r²SCAN+rVV10 run on I4/mmm In(101) on Fd-3m ZnAl2O4(100), fit 4 finished: shortest interfacial contact distance = 2.14 Å, interface dipole (ID) = -1.60 eV
r²SCAN+rVV10 run on bilayer SnPS3 (remark: this method failed a lab check: work of separation) finished: work of separation = 0.216 J/m^2
r²SCAN+rVV10 with HSE06 band edges run on tetragonal Mo2B (101)/orthorhombic GdAlO3 (001) interface (remark: this method failed a lab check: a barrier's change between two metals on one substrate; 4f levels left out) finished: φBn = 2.96 eV, φBp = 3.88 eV
DFT-r2SCAN run on Hf5Si3 in P63/mcm finished: ΔEf = -0.79 eV per atom; vs experimental value: formation enthalpy = -133.5 kcal/mol, or -0.7236 eV/atom (298 K)
r²SCAN+rVV10 run on Pt (001)/CaO (001) stack finished: interface distance d_int = 2.44 Å
r²SCAN+rVV10 run on fcc Al (110)/orthorhombic Ca2Sn (001), lattice match 3 (remark: this method failed a lab check: work of separation) finished: work of separation = 1.24 J/m^2
r²SCAN+rVV10 with HSE06 band edges run on F-43m ZnS(110) on Fm-3m ThO2(110) finished: Ev(ZnS) - Ev(ThO2) = 1.69 eV, Ec(ZnS) - Ec(ThO2) = -0.940 eV
r²SCAN+rVV10 run on TiSi2 (001) [Cmcm]/hexagonal Pd2Si (10-10) finished: work of separation = 3.27 J/m^2, shortest interfacial contact distance = 2.27 Å, work function difference (TiSi2 minus Pd2Si) = -0.250 eV